crystal & space group & case & method & remark & result \\
\hline
MnPd$_{12}$Au$_{3}$ & P4/mmm & $\mathrm{V_{Au}}^{×}$ defect (site 2 of 2), 32-atom cell & r2SCAN & doubtful & net spin moment of the cell 13.4 μB \\
AlB2-type MoB$_{2}$ & - & $\mathrm{Cr_{Mo}}$ defect, 1 in 8 & rMS-RPBEl & doubtful & net spin moment of the cell 2.492 μB \\
ordered In$_{0.5}$Ga$_{0.5}$S$_{0.5}$Te$_{0.5}$ & - & $\mathrm{Co_{Ga}}$ defect in a sheet, 1 in 9 & HSE06 & doubtful & net spin moment of the cell 4 μB \\
U2CrN3 & Immm & S substituting for N (next to 2 Cr), 16.7% S & HSE06 & doubtful & net spin moment of the cell 2.024 μB; largest spin moment on one atom 2.762 μB \\
RbLiCdS$_{2}$ & I$\bar{4}$m2 & $\mathrm{Li_{Cd}}^{×}$ defect, 25-atom cell & SCAN+rVV10 & doubtful: the moment doesn't fit the electron count, so bands are partly filled on this k-mesh & net spin moment of the cell 0.710 μB; largest spin moment on one atom 0.058 μB \\
SrNiTeO$_{6}$ & P312 & $\mathrm{V_{O}}^{×}$ defect, 27-atom cell & r2SCAN+rVV10 & - & net spin moment of the cell 2 μB; largest spin moment on one atom 0.857 μB \\
Y2OS2 & P21/c & As substituting for S (5-fold site), 1 in 16 & vdW-DF2 & - & net spin moment of the cell 0.998 μB; largest spin moment on one atom 0.280 μB \\
Ba$_{2}$BiNbO$_{6}$ & R3 & $\mathrm{Nb_{Ba}}^{×}$ defect (site 1 of 2), 30-atom cell & r2SCAN & doubtful & net spin moment of the cell 0.500 μB; largest spin moment on one atom 0.138 μB \\